Computed values

We ran rev-vdW-DF2//r2SCAN+rVV10 on the reaction NH3(g) → N(surface) + 3/2 H2(g) on Al(110) surface carrying 2.2 adsorbed nitrogen atoms per nm², with no termination before adsorption (0.90 nm² surface cell) (remark: r2SCAN+rVV10 missed its lab check; a rebuilt layer, which a real surface needn't reach) and found that its cumulative average reaction energy up to this coverage, starting from zero is -0.65 eV.
When the reaction H(surface) + 1/2 Br2(g) → Br(surface) + 1/2 H2(g) on partially Br-substituted Si(100)-(2×1):H (one H per dimer atom, 0.8 H nm⁻² exchanged for Br) (1.18 nm² surface cell) is calculated with HSE06//r2SCAN+rVV10 (remark: r2SCAN+rVV10 missed its lab check on metals), the cumulative average reaction energy up to this coverage, starting from zero is -1.26 eV.
We ran HSE06//r2SCAN+rVV10 on the reaction 1/2 H2(g) → H(surface) on AlN (10$\bar{1}$0) surface, bare before adsorption, with 19.4 × 10¹⁴ H atoms/cm² adsorbed (0.93 nm² surface cell) (remark: not checked against measurements; a rebuilt layer, which a real surface needn't reach) and found that its cumulative average reaction energy up to this coverage, starting from zero is -0.40 eV and its mean reaction energy between 13.0 nm⁻² and this coverage is 0.49 eV.
We ran r2SCAN+rVV10 on the reaction S(g) → S(surface) on Cu(111) surface carrying 6.1 adsorbed sulfur atoms per nm², with no termination before adsorption (0.66 nm² surface cell) (remark: this method missed its lab check) and found that its cumulative average reaction energy up to this coverage, starting from zero is -4.62 eV.
When the reaction O(surface) + 2 HCl(g) → 2 Cl(surface) + H2O(g) on initially bare m-HfO$_{2}$($\bar{1}$11) after substitution of 0.8 O/nm² by 2 Cl per O removed (1.31 nm² surface cell) is calculated with r2SCAN+rVV10 (remark: not checked against measurements), the cumulative average reaction energy up to this coverage, starting from zero is -2.42 eV.
When the reaction HF(g) → F(surface) + 1/2 H2(g) on initially bare Si0.5Ge0.5(100), with buckled dimers (p(2×2)), after adsorbing 4.9 F per nm² (1.23 nm² cell) is calculated with HSE06//r2SCAN+rVV10 (remark: r2SCAN+rVV10 missed its lab check on metals; a rebuilt layer, which a real surface needn't reach; one random arrangement of the alloy), the cumulative average reaction energy up to this coverage, starting from zero is -1.46 eV.
When the reaction 1/2 N2(g) → N(surface) on initially bare Ge(100), with buckled dimers (p(2×2)), after adsorbing 12.5 N per nm² (1.28 nm² cell) is calculated with rev-vdW-DF2//r2SCAN+rVV10 (remark: r2SCAN+rVV10 missed its lab check on metals; a rebuilt layer, which a real surface needn't reach), the cumulative average reaction energy up to this coverage, starting from zero is 0.11 eV and the mean reaction energy between 9.4 nm⁻² and this coverage is -0.07 eV.
We ran r2SCAN+rVV10 on the reaction O(surface) + 2 HF(g) → 2 F(surface) + H2O(g) on initially bare α-quartz SiO2(0001), closed by siloxane bridges, after replacing 0.7 O per nm² by 2 F each (1.44 nm² cell) (remark: not checked against measurements) and found that its cumulative average reaction energy up to this coverage, starting from zero is -1.82 eV.
We ran r2SCAN+rVV10 on the reaction OH(surface) + 1/2 Cl2(g) → Cl(surface) + 1/2 O2(g) + 1/2 H2(g) on rearranged OH-terminated amorphous Al$_{2}$O$_{3}$ with 1.8 OH/nm² replaced by Cl (1.11 nm² surface cell) (remark: not checked against measurements; a rebuilt layer, which a real surface needn't reach; one patch of a glass that a learned potential made) and found that its cumulative average reaction energy up to this coverage, starting from zero is 1.30 eV.
We ran RPBE//r2SCAN+rVV10 on the reaction HCl(g) → Cl(surface) + 1/2 H2(g) on InP (110) surface, bare before adsorption, with 12.2 × 10¹⁴ Cl atoms/cm² adsorbed (1.47 nm² surface cell) (remark: r2SCAN+rVV10 missed its lab check on metals; a rebuilt layer, which a real surface needn't reach) and found that its cumulative average reaction energy up to this coverage, starting from zero is -0.33 eV.
When the reaction NH3(g) → N(surface) + 3/2 H2(g) on Mo(110) surface carrying 10.7 adsorbed nitrogen atoms per nm², with no termination before adsorption (0.84 nm² surface cell) is calculated with r2SCAN+rVV10 (remark: this method missed its lab check; a rebuilt layer, which a real surface needn't reach), the cumulative average reaction energy up to this coverage, starting from zero is -0.63 eV.
When the reaction HCl(g) → HCl(surface, split or whole) on restructured a-Si$_{3}$N$_{4}$ with NH$_{2}$ and NH groups after adsorption of 1.7 HCl molecules per nm² (1.16 nm² surface cell) is calculated with HSE06//r2SCAN+rVV10 (remark: not checked against measurements; a rebuilt layer, which a real surface needn't reach; its edge-sharing tetrahedra may be unusually reactive; one patch of a glass that a learned potential made), the cumulative average reaction energy up to this coverage, starting from zero is -1.58 eV and the mean reaction energy between 0.9 nm⁻² and this coverage is -1.19 eV.